Task: estimate the transition-state theory on HSE06-D3(BJ)//r²SCAN+rVV10 result for the reaction CoCp(CO)2 → Co(C5H5)(CO)* + CO (CoCp(CO)2 = dicarbonyl(cyclopentadienyl)cobalt) at a full inhibitor layer of bis(dimethylamino)dimethylsilane (bound by SiMe2(NMe2)2 + H* → SiC4H12N* + C2H7N; 0.7 per nm²) on methylated a-SiO2 representing SiOCH, with surface densities of 2.8 nm⁻² for Si-CH3 and 1.4 nm⁻² for OH (cell footprint 1.45 nm², gas pressure set to 10 Pa) (remark: not checked against measurements; its electronic state is in doubt; one patch of a glass that a learned potential made; the slab may have a lower form; with estimated vibrations).
Answer: log10(k/s⁻¹) from the adsorbed state at 250 °C -9.6

Task: estimate the transition-state theory on optB88-vdW//r²SCAN+rVV10 result for the reaction Ru(dmbd)(CO)3 → Ru(dmbd)(CO)2* + CO (Ru(dmbd)(CO)3 = tricarbonyl(2,3-dimethylbutadiene)ruthenium) at a full inhibitor layer of acetylacetone (enol) (bound by Hacac + NH2* → C5H7O2* + NH3; 3.4 per nm²), less one molecule per cell, on amorphous Si3N4 with surface densities of 4.3 NH2 and 4.3 NH per nm² (cell footprint 1.16 nm², gas pressure set to 10 Pa) (remark: not checked against measurements; a higher saddle may lie on the way; a spectator ligand has slipped on or left its metal; from a constrained structure, not a true saddle; its edge-sharing tetrahedra may be unusually reactive; one patch of a glass that a learned potential made; the constraint may raise the top; the slab has a lower form; the true top may be higher; with estimated vibrations).
Answer: log10(k/s⁻¹) from the adsorbed state at 250 °C -21.9